Computed values

According to DFT (PBEsol), CsCl3 [No. 166] has a ΔHf of -1.10 eV per atom. According to DFT (PBEsol), VMnFeSn [F-43m] has a ΔHf of -0.10 eV per atom. According to r²SCAN+D3(BJ), AgInSiSe4 [No. 82] has a ΔHf of -0.52 eV per atom. According to r2SCAN meta-GGA, InSbSe2 [No. 123] (remark: doubtful) has a ΔHf of -0.27 eV per atom. According to r2SCAN meta-GGA, Fr2AsOCl4F [No. 107] has a ΔHf of -1.61 eV per atom. According to r2SCAN meta-GGA, Cr2Co [No. 227] has a ΔHf of 0.56 eV per atom. At the r2SCAN meta-GGA level, BaGe2O3 [No. 74] shows a ΔHf of -1.96 eV per atom. At the HSE06 hybrid DFT level, ordered Cs0.5K0.5MgSb0.25P0.75 [No. 107] shows a ΔHf of -0.68 eV per atom. At the r2SCAN meta-GGA level, YAu2Ge2 [No. 139] shows a ΔHf of -0.49 eV per atom. At the DFT (PBEsol) level, ordered Fr3OI0.5Br0.5 [No. 187] shows a ΔHf of -1.32 eV per atom. According to MACE-MPA-0 (machine-learned potential), ordered NiGe0.5Si0.5 [No. 26] has a ΔHf of -0.39 eV per atom. According to PET-OMat-S (machine-learned potential), V2Co3 [No. 139] has a ΔHf of -0.07 eV per atom. At the rev-vdW-DF2 level, GaPSiS [P3m1] shows a ΔHf of -0.42 eV per atom. At the r²SCAN-L level, Ti4CoCu3 [No. 99] shows a ΔHf of -0.12 eV per atom. According to HSE06 hybrid DFT, Cs2AuPbF6 [No. 225] has a ΔHf of -2.04 eV per atom. According to vdW-DF3-opt1, SrSeS [No. 63] has a ΔHf of -1.43 eV per atom.